Computed values

crystal	symmetry	case	functional	remark	result
HfNbSe4	No. 10	external pressure of 4 GPa	r²SCAN+rVV10	-	density of states within about 0.2 eV of the Fermi energy 0.384 states/eV per atom
MnFeCo	No. 107	ε_[110] = -2%, uniaxial	BLYP	doubtful	density of states within about 0.2 eV of the Fermi energy 1.603 states/eV per atom; average electron speed at the Fermi level 2.399 10⁵ m/s; spin polarization around the Fermi energy -30.45 %; maximum atom-resolved spin moment 1.989 μB; strain energy 1.666 meV per atom; uniaxial tensile stress (negative in compression) -2.386 GPa
Ta2TiC3	No. 164	-	r²SCAN	-	density of states within about 0.2 eV of the Fermi energy 0.295 states/eV per atom
Fe4CoPt2Ni	No. 38	strained +3.6% in shear between [001] and [010]	GGA-PBEsol	-	density of states within about 0.2 eV of the Fermi energy 1.007 states/eV per atom; spin polarization around the Fermi energy -47.30 %; maximum atom-resolved spin moment 2.650 μB; strain energy 3.348 meV per atom; σ_shear 2.311 GPa
Zr3C2	No. 194	-	GGA-PBE	-	density of states within about 0.2 eV of the Fermi energy 0.221 states/eV per atom
Al2NBr	No. 187	same cell size and shape as Ga2NBr	DFT-LDA	-	density of states within about 0.2 eV of the Fermi energy 0.069 states/eV per atom
Pt	Fm-3m	-	r²SCAN	-	density of states within about 0.2 eV of the Fermi energy 1.747 states/eV per atom; average electron speed at the Fermi level 4.292 10⁵ m/s
CuPd2AuSn2	No. 164	-	r²SCAN	-	density of states within about 0.2 eV of the Fermi energy 0.264 states/eV per atom
MoP (molybdenum monophosphide)	No. 187	under biaxial strain of +1.2% in the (0001) plane	GGA-PBEsol	-	density of states within about 0.2 eV of the Fermi energy 0.415 states/eV per atom; average electron speed at the Fermi level 5.938 10⁵ m/s; strain energy 4.767 meV per atom; mean in-plane stress σ_∥ (positive = tensile) 4.574 GPa
CaSn2ZnS4	P4mm	-	optB88-vdW	-	density of states within about 0.2 eV of the Fermi energy 0.168 states/eV per atom
ZrNbCN	R3m	-	DFT-LDA	-	density of states within about 0.2 eV of the Fermi energy 0.327 states/eV per atom; average electron speed at the Fermi level 6.768 10⁵ m/s
Pb2TiNbO6	No. 123	same cell size and shape as Pb2TiVO6	PBE+rVV10L	-	density of states within about 0.2 eV of the Fermi energy 0.201 states/eV per atom
tetragonal tin monophosphide	-	under biaxial strain of -3% in the (001) plane	WC	-	density of states within about 0.2 eV of the Fermi energy 0.229 states/eV per atom; average electron speed at the Fermi level 14.10 10⁵ m/s; strain energy 27.99 meV per atom; mean in-plane stress σ_∥ (positive = tensile) -7.160 GPa
CuCd4P3	No. 187	external pressure of 1 GPa	LAK	-	density of states within about 0.2 eV of the Fermi energy 0.229 states/eV per atom
ZrCo2	No. 227	under biaxial strain of +1.5% in the (001) plane	DFT-LDA	-	density of states within about 0.2 eV of the Fermi energy 1.272 states/eV per atom
Fe2PtNi	Cmmm	-	r²SCAN	-	density of states within about 0.2 eV of the Fermi energy 0.576 states/eV per atom; average electron speed at the Fermi level 4.909 10⁵ m/s; spin polarization around the Fermi energy -52.05 %; maximum atom-resolved spin moment 3.008 μB